{"compound": "manganese(II) hexafluoroarsenate", "space_group": "P-1, triclinic", "method": "r2SCAN+U+rVV10", "vibrational free energy (50 K) [meV/atom]": 63, "vibrational free energy (100 K) [meV/atom]": 61, "vibrational free energy (200 K) [meV/atom]": 49, "vibrational free energy (298 K) [meV/atom]": 29, "vibrational free energy (600 K) [meV/atom]": -67, "vibrational free energy (1000 K) [meV/atom]": -249}
{"compound": "InBi3Te6", "space_group": "R3m, rhombohedral", "system": "free holes", "method": "r2SCAN + SOC", "remark": "The undoped crystal's own electrons and holes change the coefficient by 10 μV/K or more up to 10¹⁹ per cm³ at 300 K, up to 10²⁰ at 600 K and up to 10²⁰ at 900 K, and the second set's often at heavier doping and lower temperature too. Those values, of which some even have their sign reversed, hang on the gap, and on giving electrons and holes the same relaxation time. r2SCAN usually makes a gap too narrow. HSE06 gives these bands a gap of 0.03 eV", "highest power factor over relaxation time (with a coefficient of at least 100 microvolt per K, 300 K) [×10¹⁰ W/(m K² s)]": 1.8}
{"compound": "ZnBa2B6O12", "space_group": "P-1, triclinic", "method": "r2SCAN", "highest phonon frequency [cm-1]": 1540, "mean phonon frequency [cm-1]": 576, "Debye temperature of the mean phonon frequency [K]": 1105, "widest phonon gap [cm-1]": 170, "zero point energy [meV/atom]": 107.2, "isochoric specific heat at 298 K [J/(g K)]": 0.524}
{"compound": "ordered Hf0.75Zr0.25S2", "space_group": "R-3m, rhombohedral", "method": "HSE06 + SOC", "undoped Seebeck coefficient (900 K) [μV/K]": -229}
{"compound": "ZrCu4Zn", "space_group": "F-43m", "method": "r2SCAN", "phonon energy below which half of the resistivity at 77 K lies [meV]": 14}
{"compound": "RuBr3", "space_group": "Pmmn", "method": "r2SCAN + SOC", "remark": "The undoped crystal's own electrons and holes change the coefficient by 10 μV/K or more up to 10²⁰ per cm³ at 300 K, up to 10²¹ at 600 K and up to 10²¹ at 900 K, and the second set's often at heavier doping and lower temperature too. Those values, of which some even have their sign reversed, hang on the gap, and on giving electrons and holes the same relaxation time. r2SCAN usually makes a gap too narrow. HSE06 gives these bands a gap of 1.11 eV; The holes are so heavy that they may hop rather than move in bands, which the calculation assumes", "undoped Seebeck coefficient with scattering by density of states (300 K) [μV/K]": -316, "undoped Seebeck coefficient with scattering by density of states (600 K) [μV/K]": -192, "undoped Seebeck coefficient with scattering by density of states (900 K) [μV/K]": -157}
{"compound": "Zn2CoO4", "space_group": "P4122", "method": "r2SCAN+U", "mean phonon frequency (Zn) [cm-1]": 185, "mean phonon frequency (Co) [cm-1]": 345, "mean phonon frequency (O) [cm-1]": 464}
{"compound": "NbLaCa2O6", "space_group": "R3, rhombohedral", "method": "r2SCAN", "rms displacement along one axis at 298 K (Ca) [Å]": 0.087, "rms displacement along one axis at 298 K (La) [Å]": 0.086, "rms displacement along one axis at 298 K (Nb) [Å]": 0.068, "rms displacement along one axis at 298 K (O) [Å]": 0.095}
{"compound": "Al6Mn", "space_group": "Cmcm, orthorhombic", "method": "r2SCAN", "highest mode slope [cm-1/GPa]": 6.0, "highest mode Gruneisen parameter": 1.21, "bulk modulus [GPa]": 91}
{"compound": "Sn2TeS6", "space_group": "P-31m, trigonal", "method": "HSE06 + SOC", "undoped conductivity over relaxation time (900 K) [×10¹⁸ per Ω m s]": 0.0028}
{"compound": "sodium gallate", "space_group": "R-3m, rhombohedral", "system": "evaluated at temperature T = 300 K", "method": "r2SCAN", "lattice thermal conductivity [W/(m K)]": 12, "isotopically pure lattice thermal conductivity [W/(m K)]": 13, "lattice thermal conductivity in 100 nm grains [W/(m K)]": 9.0, "lattice thermal diffusivity [mm²/s]": 3.9, "isochoric heat capacity [MJ/(m³ K)]": 3.21, "heat capacity weighted anharmonic linewidth percent of frequency": 2.3}
{"compound": "Heusler SnPd2Dy", "method": "r2SCAN", "plasma energy [eV]": 4.5, "root mean square Fermi speed [×10⁶ m/s]": 0.57, "coupling weighted logarithmic mean phonon energy [meV]": 4.3, "coupling weighted root mean square phonon energy [meV]": 6.1, "lambda times mean square phonon energy [meV²]": 58, "phonon energy below which half of lambda lies [meV]": 3.7}
{"compound": "α-nickel(II) pyrophosphate", "method": "r2SCAN+U", "energy of formation [eV per atom]": -2.10}
{"compound": "Sr3GeO5", "space_group": "P4/ncc, tetragonal", "method": "HSE06", "electronic permittivity": 3.18, "refractive index": 1.78, "birefringence": 0.021, "reflectance below the gap": 0.079, "electronic polarisability [Å³ per formula unit]": 14.0}
{"compound": "calcium dihydrogen diphosphate", "space_group": "C2/c, monoclinic", "method": "r2SCAN", "electronic permittivity": 2.41, "ionic permittivity": 3.53, "refractive index": 1.55, "birefringence": 0.082, "reflectance below the gap": 0.047, "electronic polarisability [Å³ per formula unit]": 10.9, "measured": "CaH2P2O7 (phase not stated): refractive index 1.518 (at 589 nm, along c)"}
{"compound": "IrZnSbO6", "space_group": "P42nm, tetragonal", "system": "evaluated at temperature T = 600 K", "method": "r2SCAN", "frequency below which heat is carried in 100 nm grains (50%) [cm-1]": 91, "frequency below which heat is carried in 100 nm grains (90%) [cm-1]": 207}